With r2SCAN+rVV10, we obtain for the band of the Si-H stretch of SiH bonded to Ge and two Si (one mode per cell) at the reacting site after the step Cl* + H* → HCl(g) (at two bonded surface atoms (Si-Cl and Ge-H)) on otherwise H-saturated Si(110) surface (1.3 nm² supercell) (remark: the product may have lower forms) a harmonic wavenumber of 2130 cm-1, an anharmonic wavenumber (Morse estimate) of 2049 cm-1 and a harmonic wavenumber with D in place of H of 1531 cm-1.
With r2SCAN+rVV10, we obtain for the band of the bend of OH bonded to Si (one mode per cell) at the reacting site after the step O-H* + RuCp2 → O-Ru(C5H5)* + CpH on α-cristobalite SiO2(101) with 4.9 single silanols per nm² (1.6 nm² cell) (remark: such values missed their lab check in r2SCAN+rVV10; the product may have lower forms) a harmonic wavenumber of 1046 cm-1.